Calculated properties

amorphous In-Zn oxide (In:Zn = 2:1), O atom (bonded to 2 In and 2 Zn; 3.28 Å from the defect) at an O vacancy holding one H (charge +1; as H on metal; the missing O was bonded to 1 In and 2 Zn; nearest metals Zn at 1.9 Å, In at 1.9 Å, Zn at 2.4 Å, In at 3.4 Å and In at 3.5 Å) by DFT-r2SCAN (remark: such values missed their lab check; a learned potential made the glass) => C_Q(¹⁷O) 5.53 MHz, EFG asymmetry parameter η 0.78
free-standing HfO2 slab (parent phase: polar orthorhombic Pca21, orientation: (111), cation layers: 6), polarization axis c, 1×2 in-plane supercell with 2 OH⁻ bound to the positively poled face and 2 H⁺ to the negatively poled face, 1 Si replacing Hf per 90 Å² in the latter's outermost cation layer by LDA on r²SCAN+rVV10 geometries (remark: not checked against measurements; sensitive to the arrangement of H) => E_vac offset change vs. undoped film (P+ face minus P− face) -0.28 eV
Ba/Ta co-substituted Pca2₁ Hf0.5Zr0.5O2 (Ba on 6.25% of cation sites, Ta on 12.5% of cation sites), stress-free, single Hf13Zr13Ta4Ba2O64 special quasirandom structure, collective polarization reversal through the nonpolar tetragonal intermediate by DFT-PBEsol (remark: not checked against measurements) => barrier height for polarization switching 37.3 meV per formula unit, energy of the switched state relative to the initial state, with the dopant sites unchanged -15.4 meV per formula unit, spontaneous polarization Ps (half the switched charge along c) 53.2 μC/cm2
clean GaSb(110) surface, reaction Te(C2H5)2(g) → TeC2H5* + C2H5* (dissociative adsorption; TeC2H5 goes to the Sb atom and C2H5 to the Ga atom) at two bonded surface atoms (bare Ga and bare Sb), A = 1.58 nm² per surface cell by r²SCAN+rVV10 => ZPE shift of the forward reaction barrier, from the adsorbed state -0.08 eV, ΔZPE of the transition state relative to the separated reactants -0.07 eV, zero-point vibrational energy (ZPVE) correction to the adsorption energy of the reactant before it reacts 0.01 eV, ZPE contribution to the overall reaction energy, from the separated reactants to the product -0.01 eV
Si(110) with adsorbed H covering the rest of the surface, band of the rock of SiH3 bonded to Ge (mixed with the rock of SiH3 bonded to Si; 2 modes per cell) at the reacting site after the step Si2H6(g) → SiH3* + SiH3* (at two bonded surface atoms (bare Si and bare Ge)), in-plane cell area of 1.3 nm² by r²SCAN+rVV10 (remark: the product may have lower forms) => harmonic frequency ω of the band's lowest-frequency mode 507 cm⁻¹, ν̃_harm of the band's highest-wavenumber component 520 cm⁻¹
TiSi2 (Fddd), Nb migration by the interstitial mechanism, axes a < b < c by optB86b-vdW on r²SCAN geometries (remark: not checked against measurements) => E_int − E_min, with E_int for the true interstitial and E_min for the lowest-energy form, on a host site 0.44 eV
amorphous SiO2 surface at a coverage of 4.1 OH per nm², Cl atom (in Cl3Nb; bonded to Nb; accepting an H bond from O; Cl-Nb 2.37 Å) of the adsorbed product of the step O-H* + O-NbCl4* → (O)2NbCl3* + HCl (earlier: NbCl5 binds at O-H and loses Cl as HCl), coverage = 0.69/nm2 by r²SCAN+rVV10 (remark: one small patch, and a learned potential made the glass; the surface is metastable, as it has a lower form; the product may have lower forms) => accepted H-bond length (H···acceptor, O donor) 2.58 Å, vertical offset Δz from the highest non-H atom of the pre-adsorption surface 2.0 Å
Pca2₁ Hf0.5Zr0.5O2 with 6.25% Al on cation sites and 3.12% Cl on anion sites, 0 GPa, Hf15Zr15Al2O62Cl2 quasirandom supercell, single configuration by DFT (LDA) (remark: not checked against measurements) => lattice parameter a 5.241 Å, b lattice parameter 5.000 Å, lattice constant c 5.028 Å
the reaction Zr(CH3O)(MeCp)* → Zr(MeCp)* + CH3O* on Al-terminated D023-ZrAl3(110) by r²SCAN+rVV10//rev-vdW-DF2 (remark: the same calculation in rev-vdW-DF2 missed its lab check) => intrinsic activation energy of the surface step, from the adsorbed reactant 0.93 eV
β-Si3N4(0001) with 6.0 NH2/nm² and 6.0 NH/nm², band of the wag of NH2 bonded to Hf and Si (mixed with the twist of NH2 bonded to Hf and Si; antisymmetric Si-N stretch of N bonded to Hf and two Si; the 2nd highest in wavenumber of 4 such; one mode per cell) at the reacting site after the step N-H* + HfI4 → N-HfI3* + HI, in-plane cell area of 1.5 nm² by r²SCAN+rVV10 (remark: not checked against measurements; the product may have lower forms) => surface-normal component of the infrared intensity per cell 1.2 km/mol
phosphosilicate glass (PSG) with P:Si = 1:8 (Si32P4O74 model), reaction Si-O + H2S → Si-SH + H-O of one molecule with one Si-O bond, local geometry of one site selected for a low transition state: Si–O 1.63 Å, Si–O–Si 127°, 4 O nearest neighbours at the attacked Si, 2 Si at the leaving O by PBE0-D3(BJ) on r²SCAN+rVV10 geometries (remark: barely checked against measurements; the glass is a bond-switching model; probably about 0.2 eV too low, to judge by coupled cluster on molecules) => reaction barrier measured from the free molecule and the empty glass 1.03 eV, energy barrier relative to the most stable pre-reaction complex at the bond 1.38 eV
Al (Fm-3m), kink in the A step (close-packed, with a square microfacet) on the (111) surface, unreconstructed, from the vicinal (9 7 13) surface with kinks 7.1 Å apart and terraces 9.5 Å wide, mean over the Al atoms with 10 neighbours within 3.41 Å by DFT-PBEsol => z − z_bulk (z along the outward normal of the vicinal surface) 0.16 Å, mean bond-length relaxation (d − d_bulk)/d_bulk 0.9 %
monoclinic ZrO2 (P21/c), substitutional nitrogen on the oxygen site (N_O), on O bonded to 4 Zr at 2.21 Å on average, magnetization 1 μB per cell at charge 0 and 0 μB per cell at charge -1, not the lowest-energy form at charge 0 by HISS (remark: one charge is never the lowest (negative U); the host also self-traps holes; such barriers missed their lab check, and real ones can be far lower) => classical barrier to hole trapping by the defect in charge state -1, from configuration-coordinate curves 0.18 eV, Marcus hole-capture barrier, q = -1 0.11 eV
S substitution for Si at the (114)[1-10] symmetric tilt GB in C11b-type MoSi2, Γ = 1/0.81 atoms/nm² by DFT-PBEsol (remark: not checked against measurements; the fracture surfaces are metastable) => solute-induced change in the work of separation per solute atom in the Rice-Wang model, solute staying where cleavage leaves it (negative = embrittling) -1.50 eV
amorphous InGaZnO4 (cooled at 3 K/ps), nearest metal to an H on metal at interstitial H (charge -1) by HSE06 ΔSCF on r²SCAN geometries (remark: not checked against measurements; a learned potential made the glass; without the cell's charged background, about 0.2 eV higher per unit of positive charge; some sites include a lasting rearrangement of the glass; most sites probably have a lower form) => Ga 2p ⟨ΔEb⟩ over 7 Ga sites (zero at the mean Ga binding energy of the film without defects) -0.25 eV, lower end of the range of Ga 2p binding-energy shifts ΔEb at 7 Ga sites (zero at the Ga mean of the film without defects) -0.44 eV, XPS binding-energy shift of Ga 2p from the gallium average in the defect-free film (highest value among 7 sites where the probed atom is Ga) -0.12 eV, Zn 2p ⟨ΔEb⟩ over 16 Zn sites (zero at the mean Zn binding energy of the film without defects) -0.05 eV, lower end of the range of Zn 2p binding-energy shifts ΔEb at 16 Zn sites (zero at the Zn mean of the film without defects) -0.60 eV, XPS binding-energy shift of Zn 2p from the zinc average in the defect-free film (highest value among 16 sites where the probed atom is Zn) 0.32 eV
first transition state for oxidising the Al-As bond of the cluster AlCl2(H2O)-AsH2 (modelling AlAs) with H2O2 in water, 3 further explicit waters, etchant at 1 mol/L, multistep oxidation; at this point: H transfer by ωB97M-V/SMD//B3LYP-D4 => Wiberg index of the scissile Al–As bond to the leaving group 0.73, IAO partial charge of the central Al 1.04 e, intrinsic atomic orbital (IAO) charge of the departing arsenic -0.01 e
amorphous In-Zn oxide (In:Zn = 1:3), Zn atom (bonded to 4 O; 3.82 Å from the defect) at an O vacancy (charge 0; the missing O was bonded to 2 In and 2 Zn; nearest metals In at 1.5 Å, In at 2.0 Å, Zn at 2.5 Å, Zn at 2.9 Å and Zn at 3.0 Å) by DFT-r2SCAN (remark: such values missed their lab check; a learned potential made the glass; includes a lasting rearrangement of the glass) => C_Q (e²qQ/h) of ⁶⁷Zn 14.9 MHz, EFG asymmetry parameter η 0.38
baddeleyite-type HfO2, barium–barium complex (Ba_Hf–Ba_Hf), charge -1, spin 1/2, about C1 symmetry, nucleus: Ba with 10 O at 2.32 to 3.31 Å, part of the defect, 2.45 Å from the atom with the most spin by r²SCAN on HSE06 geometries (remark: this charge is never the stable one) => CQ(¹³⁷Ba) -114 MHz, net spin within the atom's Voronoi cell 0.023 electrons
Ge:V (Fd-3m, [V] = 3.4×10²⁰ cm⁻³, 0.781% of Ge sites), neutral dopants on a regular lattice, r2SCAN cell of the dopant-free crystal, SOC off, L valley used for the CBM by DFT-r2SCAN (remark: the same calculation in HSE06 missed its lab check; the band edge that is followed isn't the host's outermost in this method) => theoretical hole-induced band gap change in the pristine host (jellium model, equal carrier density) 0.004 eV
the reaction MoHCp(CO)3* → MoHCp(CO)2* + CO* on Mo(110) precovered with 11.4 O per nm², 1.75 nm² cell by optB88-vdW//rev-vdW-DF2 (remark: the same calculation in rev-vdW-DF2 missed its lab check on clean surfaces' barriers; the layer has a lower arrangement that the search missed) => apparent activation energy relative to the gas-phase reactant -2.30 eV, transition-state energy relative to that on the clean surface, both referenced to the gas phase 2.92 eV
cubic TiSrO3 (Pm-3m), substitutional cobalt on the titanium site (Co_Ti) by r²SCAN with HSE06 band edges (remark: less sure for a partly filled d or f shell; a charge may not be stable; the host's gap is unsure; this method missed its lab check) => (3+/2+) level relative to the valence band maximum 0.41 eV, (3+/2+) level's depth below the conduction band minimum 2.92 eV, (2+/1+) level relative to the valence band maximum 0.65 eV, (2+/1+) level's depth below the conduction band minimum 2.68 eV
rock-salt ZrN (Fm-3m), Pd migration by the vacancy mechanism, path: the lowest for long-range travel, on Zr's site, paired with a vacancy of Zr by DFT-PBEsol (remark: not checked against measurements) => E_mig 2.89 eV
dissociation of RhO(acac)* into Rh(acac)* and O* on Rh(100), acac: acetylacetonate by harmonic transition-state theory on optB88-vdW//rev-vdW-DF2 (remark: the same calculation in rev-vdW-DF2 missed its lab check on barriers) => log10 of the rate constant of the forward reaction in s⁻¹ at 200 °C 6.9, log10 of the rate constant of the forward reaction in s⁻¹ at 300 °C 8.0, log10 of the rate constant of the forward reaction in s⁻¹ at 400 °C 8.7, log10 of the backward rate constant in site⁻¹ s⁻¹ at 300 °C and unit coverages 8.1
pristine Co(0001) surface, reaction AlCl3 → AlCl2* + Cl* (dissociative adsorption), A = 0.84 nm² per surface cell by rev-vdW-DF2//r²SCAN+rVV10 (remark: not checked against measurements) => E_ads before reaction (negative = bound) -1.78 eV, energy of reaction from isolated reactants to product, at the best site identified -1.92 eV